* La-Mn-Cu compound LaMnCu (Imma, #74): AM05 (remark: not the ground state; doubtful: it includes the strain energy of another functional's geometry) ΔHf 0.2 eV/atom
* Nb2CN (P3m1, #156), (0001) plane strained biaxially by +3%: PBEsol V/N 13 Å3/atom
* zirconium tantalum carbide Zr3Ta5C8 (R-3m, #166), uniaxially strained by +1.6% along [0001]: PBEsol density of states within about 0.4 eV of the Fermi energy 0.286 states/eV per atom, energy relative to the unstrained structure 3.977 meV atom⁻¹, uniaxial stress σ (positive in tension) 7.075 GPa
* Ag-Pd-Au-In compound AgPd2AuIn2 (P3m1, #156), (11-20) plane strained biaxially by +1.6%: PET-OMAD-S (machine-learned potential) V/N 17 Å3/atom
* indium gallium aluminum nitride In2GaAl3N6 (Cm, #8): PBE0@PBE calculated min. direct gap 3.304 eV
* K4Br3Cl (Im-3m, #229): r2SCAN+D4 V/N 30 Å3/atom
* Cr6PSb5 (R32, #155): SevenNet-l3i5 (machine-learned potential) bulk modulus 69 GPa
* Co-Ni compound Co2Ni (P-3m1, #164): WC magnetic moment per atom 1.3 μ_B/atom